Computed values

Q: What does binary-encounter-Bethe (BEB) theory on G0W0 levels//ωB97X-D3(BJ) give for gaseous PdCp2 (name: bis(cyclopentadienyl)palladium) (remark: not checked against measurements; a ground state's spin is unsure)?
A: The ⟨σ_ion v⟩ for Maxwellian electrons at kT_e = 2 eV is 2.2e-15 m³/s, the ⟨σ_ion v⟩ for Maxwellian electrons at kT_e = 3 eV is 1.2e-14 m³/s, the ⟨σ_ion v⟩ for Maxwellian electrons at kT_e = 5 eV is 5.8e-14 m³/s and the ⟨σ_ion v⟩ for Maxwellian electrons at kT_e = 10 eV is 2.5e-13 m³/s.

Task: estimate the r2SCAN+rVV10 result for Pt(MeCp)Me3 adsorbed on Si(111), with one Cl on each top Si atom (0.87 intact molecules per nm²).
Answer: minimum nonbonded H(ads)···Cl(surf) distance 2.84 Å

Task: estimate the harmonic transition-state theory on RPBE//rev-vdW-DF2 result for the decomposition of Al(CH3)3* to Al(CH3)2* + CH3* on Cl-covered Al/Ir-terminated IrAl(110) at 7.8 Cl/nm² (surface cell area 1.02 nm²) (remark: the layer rearranges into a higher form than its reference, and a lower one may exist; it may split as it lands; only an estimate, as no saddle converged; the reactant is unbound in this method, so this means little).
Answer: log10 k_f(200 °C) in s⁻¹ 10.4, log10 k_f(300 °C) in s⁻¹ 10.9 and log10 k_f(400 °C) in s⁻¹ 11.2

Task: estimate the r2SCAN meta-GGA result for a Zn atom (bonded to 4 O; 3.25 Å from the defect) at an O vacancy holding one H (charge -1; as H on metal; the missing O was bonded to 3 In and 1 Ga; nearest metals In at 2.0 Å, Ga at 2.1 Å, In at 2.2 Å, In at 2.2 Å and Zn at 3.3 Å) in a-InGaZnO (In:Ga:Zn = 3:1:2) (remark: such values missed their lab check; a learned potential made the glass; it may ionize in a larger cell; metals trap two of the electrons, and in HSE06 such forms are almost never as stable as charge +1).
Answer: zinc-67 quadrupolar coupling C_Q 10.0 MHz and electric field gradient asymmetry parameter 0.43

Task: estimate the binary-encounter-Bethe (BEB) theory on G0W0 levels//ωB97X-D3(BJ) result for gaseous SnCl3(OH) (name: trichloro(hydroxo)tin) (remark: not checked against measurements).
Answer: 15 eV total electron ionisation (EI) cross-section 1.55 Å², 20 eV total electron ionisation (EI) cross-section 5.14 Å², 30 eV total electron ionisation (EI) cross-section 10.0 Å², 50 eV total electron ionisation (EI) cross-section 14.1 Å², 70 eV total electron ionisation (EI) cross-section 14.8 Å² and 100 eV total electron ionisation (EI) cross-section 14.4 Å²

Task: estimate the LAK on r2SCAN geometries result for an In atom (bonded to 5 O; 3.75 Å from the defect) at interstitial H (charge -1; as H on metal; nearest metals Ga at 1.8 Å, In at 1.9 Å, Zn at 3.0 Å, In at 3.4 Å and In at 3.4 Å) in a-InGaZnO (In:Ga:Zn = 3:1:1) (remark: such values missed their lab check, which had only other elements; a learned potential made the glass; usually not the lowest form at this charge).
Answer: QCC C_Q for In-115 -216 MHz

Q: What does r2SCAN meta-GGA give for an In atom (bonded to 6 O; 3.35 Å from the defect) at an O vacancy holding two H (charge 0; as two H on metals; the missing O was bonded to 2 Ga and 2 Zn; nearest metals Zn at 1.9 Å, Ga at 2.0 Å, Ga at 2.1 Å, Zn at 2.4 Å and Zn at 3.4 Å) in a-InGaZnO (In:Ga:Zn = 1:3:2) (remark: such values missed their lab check, which had only other elements; a learned potential made the glass)?
A: The QCC C_Q for In-115 is 222 MHz and the electric field gradient asymmetry parameter is 0.56.

Task: estimate the rev-vdW-DF2 result for the band of the antisymmetric N-H stretch of hydrogen-bonded NH2 bonded to Hf and Si (one mode per cell) at the reacting site before the step N-HfCl3* + N2H4 → N-HfCl2(NHNH2)* + HCl (earlier: HfCl4 binds at N-H and loses Cl as HCl) on β-Si3N4(0001) (NH2: 6.0 nm⁻², NH: 6.0 nm⁻²) (cell area 1.5 nm²) (remark: such values missed their lab check in r2SCAN+rVV10).
Answer: wave number (harmonic) 3352 1/cm

Q: What does r2SCAN meta-GGA give for HfB2 (hafnium diboride) (space group P6/mmm) (AlB2 prototype, [0001] tensile loading, all other stresses zero)?
A: The elastic strain energy per atom under a tensile strain of 1% is 1.3 meV/atom, the elastic strain energy per atom under a tensile strain of 2.5% is 7.8 meV/atom, the elastic strain energy per atom under a tensile strain of 5% is 30.2 meV/atom, the elastic strain energy per atom under a tensile strain of 7.5% is 65.3 meV/atom, the elastic strain energy per atom under a tensile strain of 10% is 111.5 meV/atom and the elastic strain energy per atom under a tensile strain of 12.5% is 167.0 meV/atom.

Q: What does HSE06 on r2SCAN geometries give for an O atom (bonded to 3 In; 3.43 Å from the defect) at an O vacancy with one H 2.5 Å away (charge -1; as H on metal; the missing O was bonded to 4 In; the metals nearest to the vacant site are In at 1.9 Å, In at 2.0 Å, In at 2.0 Å, In at 2.4 Å and In at 3.7 Å) in a-InGaZnO (In:Ga:Zn = 4:1:1) (remark: such values missed their lab check; a learned potential made the glass; the structure isn't a minimum in HSE06; it may ionize in a larger cell; metals trap two of the electrons, and in HSE06 such forms are almost never as stable as charge +1; includes a lasting rearrangement of the glass)?
A: The C_Q(¹⁷O) is 6.58 MHz.

Q: What does optB88-vdW//rev-vdW-DF2 give for Al(N(CH3)2)3 adsorbed on Al-terminated D023-ZrAl3(110) (remark: the same calculation in rev-vdW-DF2 missed its lab check)?
A: The E_ads (negative if bound) is -2.92 eV and the E_f (vs. Al(s), CH4(g), NH3(g), H2(g)) is 1.71 eV.

Task: estimate the RPBE//rev-vdW-DF2 result for Hf(CH3NCH2)(N(CH3)2)2Cp adsorbed on Hf/N-terminated HfN(100) (remark: the same calculation in rev-vdW-DF2 missed its lab check; some starts fell apart, so it may be short-lived).
Answer: E_f (vs. Hf(s), CH4(g), NH3(g), H2(g)) 11.48 eV